compound; symmetry; case; functional; result
4H-SiC; P63mc; C on Si's site next to Ga on Si's site, 4H polytype, charge 0, spin 1/2, on the hexagonal site of Si and the quasi-cubic site of Si, about Cs symmetry, nucleus: C with 4 Si at 1.88 to 1.89 Å, 2.97 Å from the atom with the most spin, mean of 2 alike; DFT-HSE06; "isotropic ¹³C hyperfine coupling a 8.27 MHz; axial ¹³C hyperfine coupling b (A∥ = a + 2b) 6.55 MHz; net spin on the atom (in its Voronoi cell) 0.058 electrons; net s spin on the atom (in its PAW sphere) 0.003 electrons; net p spin on the atom (in its PAW sphere) 0.035 electrons"
C; Fd-3m; Mg on C's site next to Sn on C's site, charge -1, spin 1/2, about C1 symmetry, nucleus: C with 4 C at 1.51 to 1.55 Å, 2.26 Å from the atom with the most spin; PBEsol on HSE06 geometries; "isotropic ¹³C hyperfine coupling a 28.7 MHz; axial ¹³C hyperfine coupling b (A∥ = a + 2b) 1.57 MHz; net spin on the atom (in its Voronoi cell) 0.020 electrons"